Within LC-ωPBE-D3(BJ)/SMD//B3LYP-D4, the aqueous reaction H15FSi10 (SMILES F[SiH]1[SiH]2[SiH2][SiH]3[SiH2][SiH]([SiH2]2)[SiH2][SiH]1[SiH2]3) + S(O)2(OH)(OOH) → H15FOSi10 (SMILES F[SiH]1O[SiH]2[SiH2][SiH]3[SiH2][SiH]([SiH2]2)[SiH2][SiH]1[SiH2]3) + H2SO4 (solutes in molecular (undissociated) form, 1 M in pure water, implicit solvation only) (remark: checked against only a few measurements) is found to have a Gibbs free energy of reaction at 25 °C of -514.5 kJ/mol.